formula & case & functional & remark & quadrupole coupling C_Q of ¹⁷O [MHz] & field-gradient asymmetry η \\
\hline
amorphous InGaZnO4 & O atom (bonded to 2 Ga and 1 Zn; 3.92 Å from the defect) at interstitial H (charge -1; as a hydroxyl; nearest metals Zn at 2.3 Å, Zn at 2.5 Å, Zn at 2.6 Å, In at 2.7 Å and Ga at 3.3 Å) & r2SCAN & such values missed their lab check; a learned potential made the glass; it may ionize in a larger cell; metals trap two of the electrons, and in HSE06 such forms are almost never as stable as charge +1 & 5.42 & 0.48 \\